InGaZnO4 in a low-density amorphous state at 5.24 g/cm³, O atom (bonded to 2 In, 1 Ga and 1 Zn; 3.52 Å from the defect) at interstitial H (charge +1; as a hydroxyl; nearest metals Ga at 2.4 Å, Zn at 2.4 Å, In at 3.1 Å, Ga at 3.3 Å and Ga at 3.3 Å) / HSE06 on r2SCAN geometries (remark: such values missed their lab check; a learned potential made the glass) / quadrupole coupling C_Q of ¹⁷O: 2.98 MHz
alpha-quartz SiO2 (P3221), carbon in an interstitial position, charge 0, atom: C with 1 O at 1.24 Å and 2 Si at 1.87 Å, part of the defect / HSE06 ΔSCF on r2SCAN geometries (remark: such values missed their lab check) / core-level C 1s binding-energy shift (relative to C on Si's site at charge 0): -6.02 eV